Calculations on interstitial H near the interface of HfO2/SiO2 on Si(001) (4.8 Å into the amorphous HfO2 from interface 2, the first interface of SiO2 with HfO2, bonded to 1 O at charge +1, bonded to 3 Hf at charge -1) with DFT-HSE06 (remark: one site in one model; the H stays a proton, with its electrons on the stack's own atoms; this method missed its lab check) yield a defect effective U parameter centered on charge state 0 of -2.59 eV.

With HISS, we obtain for the Ti-for-Si substitution in the near-interface region of SiO2 on polar-oriented 4H-SiC (SiC side of interface 2 between C-face 4H-SiC(000-1) and SiO2, depth 1.3 Å, site with bonds to 4 C) (remark: one site in one model) a defect effective U parameter centered on charge state 0 of 2.82 eV.